trigonal LuLaCs₂S₄ in P-3m1 / r²SCAN+rVV10 shifted to the HSE06 gap / direct absorption edge (α = 1 μm⁻¹): 3.49 eV / calculated absorption onset relative to the band gap: 0.40 eV / direct absorption edge (α = 10 μm⁻¹): 3.68 eV / direct absorption coefficient at 589 nm: 0.00 per μm / ideal PCE at 0.5 μm absorber thickness (direct transitions only): 1.1 %
monoclinic BiOF in P2₁/c / r²SCAN shifted to the HSE06 gap / direct absorption edge (α = 1 μm⁻¹): 4.56 eV / calculated absorption onset relative to the band gap: 0.15 eV / direct absorption edge (α = 10 μm⁻¹): 4.80 eV / direct absorption coefficient at 589 nm: 0.00 per μm / ideal PCE at 0.5 μm absorber thickness (direct transitions only): 0.0 %
C4H7N9 in P21/c / r²SCAN+rVV10 shifted to the HSE06 gap / direct absorption edge (α = 1 μm⁻¹): 4.65 eV / calculated absorption onset relative to the band gap: 0.00 eV / direct absorption edge (α = 10 μm⁻¹): 4.69 eV / direct absorption coefficient at 589 nm: 0.00 per μm / ideal PCE at 0.5 μm absorber thickness (direct transitions only): 0.0 %
tetragonal ordered Na₀.₅Li₀.₅CuCl₂ in I-42m / r²SCAN shifted to the HSE06 gap / direct absorption edge (α = 1 μm⁻¹): 3.55 eV / calculated absorption onset relative to the band gap: 0.04 eV / direct absorption edge (α = 10 μm⁻¹): 5.34 eV / direct absorption coefficient at 589 nm: 0.00 per μm / ideal PCE at 0.5 μm absorber thickness (direct transitions only): 1.0 %
trigonal TaTi₂K₃O₈ in P-3m1 / r²SCAN shifted to the HSE06 gap / direct absorption edge (α = 1 μm⁻¹): 4.75 eV / calculated absorption onset relative to the band gap: 0.18 eV / direct absorption edge (α = 10 μm⁻¹): 5.41 eV / direct absorption coefficient at 589 nm: 0.00 per μm / ideal PCE at 0.5 μm absorber thickness (direct transitions only): 0.0 %
orthorhombic ordered K₁.₅Na₀.₅S in Ibam / r²SCAN+rVV10 shifted to the HSE06 gap / direct absorption edge (α = 1 μm⁻¹): 3.46 eV / calculated absorption onset relative to the band gap: 0.08 eV / direct absorption edge (α = 10 μm⁻¹): 4.17 eV / direct absorption coefficient at 589 nm: 0.00 per μm / ideal PCE at 0.5 μm absorber thickness (direct transitions only): 1.4 %
trigonal Ni₂BaCs₃F₉ in P-3m1 / r²SCAN+U shifted to the HSE06 gap / direct absorption edge (α = 1 μm⁻¹): 6.60 eV / calculated absorption onset relative to the band gap: 0.20 eV / direct absorption edge (α = 10 μm⁻¹): 6.69 eV / direct absorption coefficient at 589 nm: 0.00 per μm / ideal PCE at 0.5 μm absorber thickness (direct transitions only): 0.0 %
6H-CdI₂ in P3m1 / r²SCAN+rVV10 shifted to the HSE06 gap / direct absorption edge (α = 1 μm⁻¹): 3.67 eV / calculated absorption onset relative to the band gap: 0.46 eV / direct absorption edge (α = 10 μm⁻¹): 3.95 eV / direct absorption coefficient at 589 nm: 0.00 per μm / ideal PCE at 0.5 μm absorber thickness (direct transitions only): 0.7 %
monoclinic RbC₂O₂ in C2/m / r²SCAN shifted to the HSE06 gap / direct absorption edge (α = 1 μm⁻¹): 4.49 eV / calculated absorption onset relative to the band gap: 0.29 eV / direct absorption edge (α = 10 μm⁻¹): 4.83 eV / direct absorption coefficient at 589 nm: 0.00 per μm / ideal PCE at 0.5 μm absorber thickness (direct transitions only): 0.0 %
RbLaSeS in R3m / r²SCAN+rVV10 shifted to the HSE06 gap / direct absorption edge (α = 1 μm⁻¹): 3.50 eV / calculated absorption onset relative to the band gap: 0.34 eV / direct absorption edge (α = 10 μm⁻¹): 3.63 eV / direct absorption coefficient at 589 nm: 0.00 per μm / ideal PCE at 0.5 μm absorber thickness (direct transitions only): 1.1 %
tetragonal SnCrAsO₆ in P4₂nm / r²SCAN+U shifted to the HSE06 gap / direct absorption edge (α = 1 μm⁻¹): 4.40 eV / calculated absorption onset relative to the band gap: 0.82 eV / direct absorption edge (α = 10 μm⁻¹): 5.10 eV / direct absorption coefficient at 589 nm: 0.00 per μm / ideal PCE at 0.5 μm absorber thickness (direct transitions only): 0.0 %
orthorhombic ordered RbAuSe₀.₅S₀.₅ in Amm2 / r²SCAN+rVV10 shifted to the HSE06 gap / direct absorption edge (α = 1 μm⁻¹): 3.34 eV / calculated absorption onset relative to the band gap: 0.56 eV / direct absorption edge (α = 10 μm⁻¹): 3.70 eV / direct absorption coefficient at 589 nm: 0.00 per μm / ideal PCE at 0.5 μm absorber thickness (direct transitions only): 2.2 %
monoclinic Be₂MgS₃ in Cc / r²SCAN shifted to the HSE06 gap / direct absorption edge (α = 1 μm⁻¹): 5.18 eV / calculated absorption onset relative to the band gap: 1.07 eV / direct absorption edge (α = 10 μm⁻¹): 5.93 eV / direct absorption coefficient at 589 nm: 0.00 per μm / ideal PCE at 0.5 μm absorber thickness (direct transitions only): 0.0 %
orthorhombic Tl₃Al₂P₃O₁₂ in Pnma / r²SCAN shifted to the HSE06 gap / direct absorption edge (α = 1 μm⁻¹): 4.92 eV / calculated absorption onset relative to the band gap: 0.25 eV / direct absorption edge (α = 10 μm⁻¹): 5.40 eV / direct absorption coefficient at 589 nm: 0.00 per μm / ideal PCE at 0.5 μm absorber thickness (direct transitions only): 0.0 %
monoclinic C₁₂H₁₀CdCl₂N₂O₆ in P2₁/c / r²SCAN+rVV10 shifted to the HSE06 gap / direct absorption edge (α = 1 μm⁻¹): 5.01 eV / calculated absorption onset relative to the band gap: 0.41 eV / direct absorption edge (α = 10 μm⁻¹): 5.07 eV / direct absorption coefficient at 589 nm: 0.00 per μm / ideal PCE at 0.5 μm absorber thickness (direct transitions only): 0.0 %
C14H14N8NiO2 in P21/c / r²SCAN+rVV10 shifted to the HSE06 gap / direct absorption edge (α = 1 μm⁻¹): 3.05 eV / calculated absorption onset relative to the band gap: 0.16 eV / direct absorption edge (α = 10 μm⁻¹): 3.83 eV / direct absorption coefficient at 589 nm: 0.00 per μm / ideal PCE at 0.5 μm absorber thickness (direct transitions only): 3.8 %
Ba2B2O5 in P21/c / r²SCAN shifted to the HSE06 gap / direct absorption edge (α = 1 μm⁻¹): 6.42 eV / calculated absorption onset relative to the band gap: 0.68 eV / direct absorption edge (α = 10 μm⁻¹): 7.13 eV / direct absorption coefficient at 589 nm: 0.00 per μm / ideal PCE at 0.5 μm absorber thickness (direct transitions only): 0.0 %
rhombohedral Gd₄Ba₃O₉ in R3 / r²SCAN shifted to the HSE06 gap / direct absorption edge (α = 1 μm⁻¹): 4.75 eV / calculated absorption onset relative to the band gap: 0.17 eV / direct absorption edge (α = 10 μm⁻¹): 4.96 eV / direct absorption coefficient at 589 nm: 0.00 per μm / ideal PCE at 0.5 μm absorber thickness (direct transitions only): 0.0 %
monoclinic PbB₂F₈ in C2/m / r²SCAN shifted to the HSE06 gap + SOC / direct absorption edge (α = 1 μm⁻¹): 7.27 eV / calculated absorption onset relative to the band gap: 0.44 eV / direct absorption edge (α = 10 μm⁻¹): 7.32 eV / direct absorption coefficient at 589 nm: 0.00 per μm / ideal PCE at 0.5 μm absorber thickness (direct transitions only): 0.0 %
tetragonal U₂RaFr₂O₇ in I4/mmm / r²SCAN+U shifted to the HSE06 gap / direct absorption edge (α = 1 μm⁻¹): 5.06 eV / calculated absorption onset relative to the band gap: 1.31 eV / direct absorption edge (α = 10 μm⁻¹): 5.28 eV / direct absorption coefficient at 589 nm: 0.00 per μm / ideal PCE at 0.5 μm absorber thickness (direct transitions only): 0.1 %
triclinic C₁₉H₁₅NO₄ in P-1 / r²SCAN+rVV10 shifted to the HSE06 gap / direct absorption edge (α = 1 μm⁻¹): 3.69 eV / calculated absorption onset relative to the band gap: 0.01 eV / direct absorption edge (α = 10 μm⁻¹): 4.16 eV / direct absorption coefficient at 589 nm: 0.00 per μm / ideal PCE at 0.5 μm absorber thickness (direct transitions only): 0.6 %
Zn2FeRh3O8 in R-3m / r²SCAN+U shifted to the HSE06 gap / direct absorption edge (α = 1 μm⁻¹): 2.86 eV / calculated absorption onset relative to the band gap: 0.23 eV / direct absorption edge (α = 10 μm⁻¹): 3.21 eV / direct absorption coefficient at 589 nm: 0.00 per μm / ideal PCE at 0.5 μm absorber thickness (direct transitions only): 5.9 %
rhombohedral PuCa₂KO₆ in R3 / r²SCAN shifted to the HSE06 gap / direct absorption edge (α = 1 μm⁻¹): 3.47 eV / calculated absorption onset relative to the band gap: 0.02 eV / direct absorption edge (α = 10 μm⁻¹): 3.54 eV / direct absorption coefficient at 589 nm: 0.00 per μm / ideal PCE at 0.5 μm absorber thickness (direct transitions only): 1.4 %
orthorhombic PBr₃ in Pnma / r²SCAN+rVV10 shifted to the HSE06 gap / direct absorption edge (α = 1 μm⁻¹): 4.20 eV / calculated absorption onset relative to the band gap: 0.19 eV / direct absorption edge (α = 10 μm⁻¹): 4.43 eV / direct absorption coefficient at 589 nm: 0.00 per μm / ideal PCE at 0.5 μm absorber thickness (direct transitions only): 0.0 %
monoclinic C₁₂H₈F₂N₂ in P2₁/c / r²SCAN+rVV10 shifted to the HSE06 gap / direct absorption edge (α = 1 μm⁻¹): 3.31 eV / calculated absorption onset relative to the band gap: 0.21 eV / direct absorption edge (α = 10 μm⁻¹): 3.41 eV / direct absorption coefficient at 589 nm: 0.00 per μm / ideal PCE at 0.5 μm absorber thickness (direct transitions only): 2.3 %
monoclinic BaNiS₂O₈ in C2/m / r²SCAN+U shifted to the HSE06 gap / direct absorption edge (α = 1 μm⁻¹): 5.86 eV / calculated absorption onset relative to the band gap: 0.11 eV / direct absorption edge (α = 10 μm⁻¹): 6.52 eV / direct absorption coefficient at 589 nm: 0.00 per μm / ideal PCE at 0.5 μm absorber thickness (direct transitions only): 0.0 %
monoclinic C₄H₈N₁₀O₆ in P2₁/c / r²SCAN+rVV10 shifted to the HSE06 gap / direct absorption edge (α = 1 μm⁻¹): 4.15 eV / calculated absorption onset relative to the band gap: 0.00 eV / direct absorption edge (α = 10 μm⁻¹): 4.16 eV / direct absorption coefficient at 589 nm: 0.00 per μm / ideal PCE at 0.5 μm absorber thickness (direct transitions only): 0.0 %
monoclinic WBaO₄ in P2₁/m / r²SCAN shifted to the HSE06 gap / direct absorption edge (α = 1 μm⁻¹): 4.23 eV / calculated absorption onset relative to the band gap: 0.33 eV / direct absorption edge (α = 10 μm⁻¹): 4.90 eV / direct absorption coefficient at 589 nm: 0.00 per μm / ideal PCE at 0.5 μm absorber thickness (direct transitions only): 0.0 %
tetragonal C₁₀H₆CdN₁₂ in I4₁/amd / r²SCAN+rVV10 shifted to the HSE06 gap / direct absorption edge (α = 1 μm⁻¹): 4.51 eV / calculated absorption onset relative to the band gap: 0.08 eV / direct absorption edge (α = 10 μm⁻¹): 4.67 eV / direct absorption coefficient at 589 nm: 0.00 per μm / ideal PCE at 0.5 μm absorber thickness (direct transitions only): 0.0 %
triclinic LiNpO₆As in P-1 / r²SCAN shifted to the HSE06 gap / direct absorption edge (α = 1 μm⁻¹): 5.07 eV / calculated absorption onset relative to the band gap: 1.27 eV / direct absorption edge (α = 10 μm⁻¹): 5.46 eV / direct absorption coefficient at 589 nm: 0.00 per μm / ideal PCE at 0.5 μm absorber thickness (direct transitions only): 0.0 %
rhombohedral ZrLa₂SrO₆ in R3 / r²SCAN shifted to the HSE06 gap / direct absorption edge (α = 1 μm⁻¹): 5.98 eV / calculated absorption onset relative to the band gap: 0.31 eV / direct absorption edge (α = 10 μm⁻¹): 6.15 eV / direct absorption coefficient at 589 nm: 0.00 per μm / ideal PCE at 0.5 μm absorber thickness (direct transitions only): 0.0 %
monoclinic AcLa₂Tl₃S₆ in C2/m / r²SCAN+rVV10 shifted to the HSE06 gap / direct absorption edge (α = 1 μm⁻¹): 3.43 eV / calculated absorption onset relative to the band gap: 0.75 eV / direct absorption edge (α = 10 μm⁻¹): 3.98 eV / direct absorption coefficient at 589 nm: 0.00 per μm / ideal PCE at 0.5 μm absorber thickness (direct transitions only): 1.4 %